Calculated properties

formula & symmetry & system & method & remark & defect formation energy [eV] \\
\hline
Ca$_{2}$P$_{3}$Pt$_{7}$Sc & I$\bar{4}$m2, tetragonal & neutral point defect V$_\text{Pt}$ (site 3 of 4), 26-atom supercell, referenced to the pure elements & SevenNet-l3i5 (machine-learned potential) & - & 1.22 \\
CdMgTe$_{6}$Zn$_{4}$ & P3m1, trigonal & neutral point defect V$_\text{Cd}$, 48-atom supercell, referenced to the pure elements & GGA-PBEsol & doubtful & 1.99 \\
Hf$_{4}$Mn & I4/m, tetragonal & neutral point defect V$_\text{Hf}$, 25-atom cell, Hf-rich growth conditions & MS0 & doubtful: it includes the strain energy of another functional's geometry & 2.77 \\
CuPdSc$_{2}$ & P4/mmm, tetragonal & neutral point defect V$_\text{Sc}$, 32-atom supercell, referenced to the pure elements & r²SCAN+SOC & - & 2.36 \\
CHf$_{6}$N & P$\bar{3}$1c, trigonal & neutral point defect H$_\text{i}$, 32-atom supercell, referenced to the pure elements & rSCAN & doubtful: it includes the strain energy of another functional's geometry & -0.77 \\
As$_{4}$In$_{6}$PSb & P3m1, trigonal & neutral point defect V$_\text{In}$ (site 2 of 6), 36-atom supercell, referenced to the pure elements & GGA-PBEsol & doubtful & 3.78 \\
MnHgSe2 & P63/mmc & neutral Hg vacancy, 32-atom cell, from the pure elements & MACE-MPA-0 (machine-learned potential) & - & -0.02 \\
KO$_{3}$Tc & P2$_{1}$/m, monoclinic & neutral point defect V$_\text{O}$ (4-fold site), 30-atom supercell, referenced to the pure elements & MS1 & doubtful: it includes the strain energy of another functional's geometry & 3.23 \\
As$_{2}$CdLa$_{2}$O$_{2}$Zn & P$\bar{4}$m2, tetragonal & neutral point defect V$_\text{As}$, 32-atom supercell, referenced to the pure elements & SevenNet-l3i5+D3(BJ) (machine-learned potential) & - & 1.01 \\
SrSnSeTe & Pmm2 & neutral Sn-on-Sr antisite, 32-atom cell, from the pure elements & SevenNet-0 (machine-learned potential) & - & 3.21 \\
titanium trichloride & C2/c, monoclinic & neutral point defect V$_\text{Cl}$ (site 3 of 3), 32-atom cell, Ti-rich growth conditions & HSE06+D3(BJ) & doubtful: it includes the strain energy of another functional's geometry & 0.58 \\
Al$_{2}$CuPt$_{2}$Ru & P$\bar{4}$m2, tetragonal & neutral point defect V$_\text{Al}$ (site 2 of 2), 24-atom supercell, referenced to the pure elements & r2SCAN meta-GGA & - & 3.59 \\
Ba$_{2}$In$_{5}$SnSr$_{3}$ & P$\bar{6}$m2, hexagonal & neutral point defect V$_\text{Sr}$ (5-fold site), 33-atom supercell, referenced to the pure elements & r²SCAN+SOC & doubtful: it includes the strain energy of another functional's geometry & 2.09 \\
Na2SO3 & P-3 & neutral O vacancy, 36-atom cell, from the pure elements & SevenNet-0 (machine-learned potential) & - & 3.76 \\
BaCaCu$_{2}$Si$_{2}$ & P$\bar{3}$m1, trigonal & neutral point defect Si$_\text{Cu}$, 24-atom supercell, referenced to the pure elements & optB86b-vdW & doubtful: it includes the strain energy of another functional's geometry & -0.94 \\
SrHfO3 & R-3c & neutral Hf-on-Sr antisite, 40-atom cell, from the pure elements & DFT-LDA & doubtful: it includes the strain energy of another functional's geometry & 4.81 \\
AgAl$_{4}$CoNi$_{2}$ & P4/mmm, tetragonal & neutral point defect V$_\text{Co}$, 32-atom supercell, referenced to the pure elements & r²SCAN+rVV10 & - & 0.95 \\
Cu$_{4}$K$_{2}$Se$_{9}$Y$_{4}$ & C2/m, monoclinic & neutral point defect Cu$_\text{i}$, 38-atom supercell, referenced to the pure elements & PET-MAD-S 1.6 (machine-learned potential) & - & 0.93 \\
Ag9Al2Sn & P4/mmm & neutral Ag vacancy (site 3 of 4), 24-atom cell, from the pure elements & r²SCAN-L & doubtful: it includes the strain energy of another functional's geometry & 0.63 \\
Co$_{4}$Pt$_{2}$TaTi & Pmm2, orthorhombic & neutral point defect Co$_\text{Pt}$ (next to 6 Co, 2 Pt and 4 Ta), 32-atom supercell, referenced to the pure elements & GGA-PBEsol & - & 0.57 \\
Zn7S4Se3 & Cm & neutral S vacancy (site 1 of 4), 28-atom cell, from the pure elements & PET-OMat-S (machine-learned potential) & - & 3.52 \\
Ge$_{2}$InSr$_{5}$ & Fmmm, orthorhombic & neutral point defect V$_\text{Sr}$ (14-fold site), 32-atom supercell, referenced to the pure elements & GGA-PBEsol & - & 1.54 \\
Sr2PbO4-type cadmium stannate & - & neutral point defect V$_\text{Sn}$, 28-atom supercell, referenced to the pure elements & r2SCAN meta-GGA & - & 11.40 \\
Ag$_{4}$Al$_{7}$ & P1, triclinic & neutral point defect N$_\text{i}$, 33-atom cell, Al-rich growth conditions & GGA-PBEsol & - & -0.66 \\